First-principles data

formula & symmetry & case & functional & remark & result \\
\hline
GaIn$_2$N$_3$ & P$\bar{4}$m2, #115 & neutral In-site vacancy (site 2 of 3), 48-atom cell & hybrid DFT (HSE06) & - & calculated max. energy gap near E$_F$ 0.653 eV; calculated gap between the highest occupied and lowest unoccupied levels 0.653 eV; net spin magnetization integrated over the cell 3 μ_B; maximum local spin moment 0.741 μ_B \\
NbZrSb (100) surface & Pnma, #62 & 3.7 Å film & DFT (r2SCAN) & - & average distance from each atom to its closest neighbor 2.804 Å; film thickness t from the outermost nuclear positions 1.920 Å; minimum distance between any two atoms 2.780 Å \\
InLiSi$_2$O$_6$ (001) surface & C2/c, #15 & 10.1 Å film & HSE12 & - & calculated energy gap 3.90 eV \\
Rb$_2$PoCl$_6$ (101) surface & I4/m, #87 & 11.9 Å film & DFT (r2SCAN) & - & calculated energy gap 3.66 eV \\
Zn$_2$MgTe$_3$ (100) surface & I$\bar{4}$m2, #119 & 8.7 Å film & HISS & - & electron affinity χ 3.06 eV \\
Rh2NiInC & P4/mmm & - & HSE03 & - & single-crystal elastic constant C44 39.79 GPa; Poisson's ratio ν$_H$ in the Hill approximation 0.360; longitudinal wave velocity of the polycrystalline aggregate 5.609 km s⁻¹; v$_t$ (polycrystal) 2.620 km s⁻¹; Debye temperature Θ$_D$ from the average sound velocity 375.7 K \\
AlV$_4$C$_2$ & Cmcm, #63 & Se atom occupying a C lattice site, 1 in 12 & DFT (r2SCAN) & - & energy of substitution 2.64 eV \\
δ-Ni$_2$Al$_3$ & - & Cr atom occupying an Al lattice site (6-fold site), 1 in 18 & mBEEF & doubtful: it includes the strain energy of another functional's geometry & energy of substitution 2.14 eV \\
SnPtSSe3 & Cm & sheet, 1 layer & DFT (LDA) & doubtful: it includes the strain energy of another functional's geometry & formation enthalpy -0.37 eV atom⁻¹ \\
indium(I) sulfide & P31m, #157 & - & hybrid DFT (HSE06) & - & calculated energy gap 0.00 eV \\
delafossite silver aluminate (10$\bar{1}$0) surface & R$\bar{3}$m, #166 & 5.0 Å film & r2SCAN+rVV10 & doubtful: it includes the strain energy of another functional's geometry & γ$_{surf}$ 1.95 J m⁻² \\
AuRuNb$_6$ & Pm$\bar{3}$, #200 & Ag atom occupying a Ru lattice site, 1 in 4 & hybrid DFT (HSE06) & - & energy of substitution 2.27 eV \\